DFT results

CdGa₂SnAs₄ (I-42m) by DFT (r2SCAN) => highest zone-centre vibration of the computed cell 244.5 cm⁻¹
MgZnGeSe₄ (I-4) by PET-MAD-S 1.6 (machine-learned potential) => volume 26 Å³ per atom
HfZrCu2 (P4mm), on the lattice of HfZrAg2 by DFT (r2SCAN) => phonon-limited resistivity at 300 K 34 μΩ cm
AuGeBi (P3m1) by hybrid DFT (HSE06) (remark: without LO-TO splitting) => highest zone-center phonon 167 cm⁻¹
MoSbAs (C2/m) by hybrid DFT (HSE06) => density of states within about 0.2 eV of the Fermi level 0.277 states/eV per atom
PtSSe (P-3m1) by PET-MAD-S 1.6 (machine-learned potential) (remark: doubtful: it includes the strain energy of another functional's geometry) => formation energy -0.5 eV per atom
MgSn₅ (P-62m) by hybrid DFT (HSE06) => volume 26 Å³ per atom
K₂HfH₆ (P-62m) by DFT (PBEsol) (remark: without LO-TO splitting) => highest zone-center phonon 1406 cm⁻¹
Sr₂PtGe (Amm2) by DFT (r2SCAN) => phonon-limited resistivity at 300 K 64 μΩ cm
nickel thiogallate (I-4) by DFT-LDA => density of states within about 0.2 eV of the Fermi level 0.582 states/eV per atom, spin polarisation near the Fermi level -83.71 %, largest spin moment on one atom 1.111 μB
BaMg2P2O8 (R-3) by optB86b-vdW (remark: doubtful: it includes the strain energy of another functional's geometry) => formation energy -2.9 eV per atom
ZnHg₂SeTe₂ (P3m1) by DFT (PBEsol) => shear modulus (Hill average) 16.43 GPa, Young's modulus (Hill average) 44.14 GPa, elastic constant C11 72.11 GPa, elastic constant C12 35.17 GPa, elastic constant C13 31.92 GPa, elastic constant C33 81.06 GPa